Computed values

Task: estimate the DFT-LDA result for a platinum-on-gold substitution (site 3 of 4) in Au7Pd3 (space group C2/m, #12) (2.86% Pt-doped).
Answer: average DOS within approximately ±0.4 eV of the Fermi level 0.450 states/eV per atom

Task: estimate the GFN1-xTB (tight binding) result for a neutral vacant selenium site (site 1 of 3) in Mo2Ti2S5Se3 (space group P3m1, #156) (36 atoms per supercell) (remark: doubtful: it relaxed to a cell whose proportions differ from the given one's by over 8%).
Answer: average DOS within approximately ±0.4 eV of the Fermi level 0.536 states/eV per atom

Q: What does HSE06 hybrid DFT give for a neutral vacant germanium site (next to 10 Ni) in Ni6CoGe4 (space group P3m1, #156) (33 atoms per supercell)?
A: The average DOS within approximately ±0.4 eV of the Fermi level is 0.399 states/eV per atom.

Q: What does HSE06 hybrid DFT give for Ba2Au4AgSi3 (space group P-4m2)?
A: The average DOS within approximately ±0.4 eV of the Fermi level is 0.336 states/eV per atom.

Task: estimate the vdW-DF-cx result for ZnAu2Mg4 (space group R-3m, #166).
Answer: average DOS within approximately ±0.4 eV of the Fermi level 0.309 states/eV per atom

Task: estimate the DFT-LDA result for a germanium-on-arsenic substitution in Ga2In2N3As (space group P3m1, #156) (1 out of 4).
Answer: average DOS within approximately ±0.4 eV of the Fermi level 0.096 states/eV per atom

Q: What does r2SCAN meta-GGA give for a nickel-on-iridium substitution in Ir2TaTi5 (space group P-4m2, #115) (1 out of 8)?
A: The average DOS within approximately ±0.4 eV of the Fermi level is 1.102 states/eV per atom.

Q: What does vdW-DF3-opt1 give for Si6GeSn5 (space group Cm, #8)?
A: The average DOS within approximately ±0.4 eV of the Fermi level is 0.119 states/eV per atom.

Task: estimate the HISS result for blue gold (In2Au).
Answer: average DOS within approximately ±0.4 eV of the Fermi level 0.284 states/eV per atom

Q: What does r2SCAN meta-GGA give for a neutral vacant magnesium site in In5NiMg (space group P4/mmm, #123) (28 atoms per supercell)?
A: The average DOS within approximately ±0.4 eV of the Fermi level is 0.409 states/eV per atom.

Q: What does r²SCAN-L give for Au2Ni10SrB6 (space group P1, #1) (closely spaced dopants)?
A: The average DOS within approximately ±0.4 eV of the Fermi level is 0.449 states/eV per atom.

Task: estimate the MS-B86bl result for C15 Co2Nb (space group Fd-3m, #227).
Answer: average DOS within approximately ±0.4 eV of the Fermi level 1.423 states/eV per atom

Q: What does HSE06 hybrid DFT give for a palladium-on-nickel substitution in CaNiN (calcium nickel nitride) (space group P42/mmc, #131) (25% Pd-doped)?
A: The average DOS within approximately ±0.4 eV of the Fermi level is 0.373 states/eV per atom.

Task: estimate the r2SCAN meta-GGA result for V2Ti2Si3 (space group C2/m, #12).
Answer: average DOS within approximately ±0.4 eV of the Fermi level 0.591 states/eV per atom

Task: estimate the HISS result for chromium gallium carbide MAX phase (space group P63/mmc, #194).
Answer: average DOS within approximately ±0.4 eV of the Fermi level 0.272 states/eV per atom

Q: What does GGA-PBEsol give for Ge substituting for As in Sc4AsS2 (space group P21/m) (1 in 4) (remark: doubtful: it relaxed to a cell whose proportions differ from the given one's by over 8%)?
A: The average DOS within approximately ±0.4 eV of the Fermi level is 0.590 states/eV per atom.

Task: estimate the HSE12 result for a neutral Al-on-Ta antisite in Hf4Ta2Al3C3 (space group C2/c) (24-atom cell).
Answer: average DOS within approximately ±0.4 eV of the Fermi level 0.257 states/eV per atom

Task: estimate the AM05 result for P substituting for N (next to 4 V and 2 W) in V2W2CN3 (space group Fmm2) (1 in 9).
Answer: average DOS within approximately ±0.4 eV of the Fermi level 0.291 states/eV per atom

Q: What does GGA-PBEsol give for Ca2PdNi3As4 (space group P-4m2)?
A: The average DOS within approximately ±0.4 eV of the Fermi level is 0.543 states/eV per atom.

Task: estimate the BEEF-vdW result for a platinum-on-palladium substitution in In7Pd3 (space group Im-3m, #229) (1 out of 12).
Answer: average DOS within approximately ±0.4 eV of the Fermi level 0.234 states/eV per atom

Task: estimate the GGA-PBEsol result for Ga substituting for Ti in ZrTi2N4 (space group Cmcm) (1 in 12).
Answer: average DOS within approximately ±0.4 eV of the Fermi level 0.141 states/eV per atom

Q: What does r2SCAN meta-GGA give for neutral oxygen in an interstitial position in Ir3W (space group Pm-3m, #221) (32 atoms per supercell)?
A: The average DOS within approximately ±0.4 eV of the Fermi level is 0.662 states/eV per atom.

Q: What does r²SCAN+rVV10 give for a germanium-on-bismuth substitution in Bi2RhZr6 (space group P-62m, #189) (1 out of 6)?
A: The average DOS within approximately ±0.4 eV of the Fermi level is 0.796 states/eV per atom.

Task: estimate the HSE12s result for a fluorine-on-nitrogen substitution (site 2 of 2) in Al8C3N4 (space group R-3m, #166) (1 out of 12).
Answer: average DOS within approximately ±0.4 eV of the Fermi level 0.059 states/eV per atom

Task: estimate the TM result for a neutral vacant aluminum site in Al3Cu4 (space group R-3, #148) (28 atoms per supercell).
Answer: average DOS within approximately ±0.4 eV of the Fermi level 0.210 states/eV per atom

Task: estimate the HSE06 hybrid DFT result for neutral oxygen in an interstitial position in InTi2Hf (space group P4/mmm, #123) (32 atoms per supercell).
Answer: average DOS within approximately ±0.4 eV of the Fermi level 0.734 states/eV per atom

Task: estimate the optB88-vdW result for Pd substituting for Ag in ScAgGa (space group P-6m2) (25% Pd).
Answer: average DOS within approximately ±0.4 eV of the Fermi level 0.638 states/eV per atom

Q: What does HISS give for neutral oxygen in an interstitial position in Ga2RuV5 (space group P-4m2, #115) (32 atoms per supercell)?
A: The average DOS within approximately ±0.4 eV of the Fermi level is 0.474 states/eV per atom.

Task: estimate the OFR2 result for a neutral magnesium-on-arsenic antisite defect in Rh7Mg4As6 (space group Im-3m, #229) (34 atoms per supercell).
Answer: average DOS within approximately ±0.4 eV of the Fermi level 0.312 states/eV per atom

Task: estimate the GGA-PBEsol result for Ca8Pt5Au (space group I-4).
Answer: average DOS within approximately ±0.4 eV of the Fermi level 0.385 states/eV per atom

Q: What does r²SCAN+SOC give for a strontium-on-yttrium substitution in Al11RuY (space group C2/m, #12) (1 out of 4)?
A: The average DOS within approximately ±0.4 eV of the Fermi level is 0.376 states/eV per atom.

Q: What does r²SCAN+rVV10 give for Mn5Si3-type Zr5Si3?
A: The average DOS within approximately ±0.4 eV of the Fermi level is 0.478 states/eV per atom.